DFT results

Cd4Bi6O13 (space group Amm2) | DFT-PBEsol | static relative permittivity: 29.6
rocksalt ScSe (space group Fm-3m), +1% isotropic strain within the (001) plane | DFT-r2SCAN | lowest optical phonon frequency at Γ (imaginary shown as negative): 222.2 cm^-1
ReRh₂ (space group Cmcm), +2% (010) biaxial strain, out-of-plane dimension fixed | DFT-r2SCAN | density of electronic states g(E) within roughly 0.2 eV on either side of the Fermi level: 0.642 states/eV per atom | strain-induced change in total energy: 26.29 meV/atom | direction-averaged in-plane stress σip (positive for tension): 14.30 GPa
Zr2Ag3 (space group I4/mmm) | HISS | volume per atom: 19.5 Å³ per atom
W₄AlB (space group I422) | DFT (LDA) | density of electronic states g(E) within roughly 0.4 eV on either side of the Fermi level: 0.624 states/eV per atom
LuTaN₂O (space group Fmm2) | SCAN | volume per atom: 12.2 Å³ per atom
Ag₂ZnSiS₂Se₂ (space group Fmm2) | DFT-HSE06 | theoretical band gap Eg: 1.56 eV
AlBN₂ (space group P-4m2), uniaxial strain ε = -1.5% along [100] | rVV10 | volume per atom: 8.1 Å³ per atom
MgCeSn (space group I4/mmm), +3% isotropic strain within the (100) plane | DFT-HSE06 | volume per atom: 29.2 Å³ per atom
LaRhIn₅ (space group P4/mmm) | DFT-PBEsol | formation energy: -0.50 eV atom⁻¹
Zr₄Au₃In (space group P4/mmm) | DFT-PBEsol (remark: without LO-TO splitting) | top zone-centre optical mode: 212 cm^-1
B₃N₂P (space group I-4m2) | DFT-r2SCAN | formation energy: -0.59 eV atom⁻¹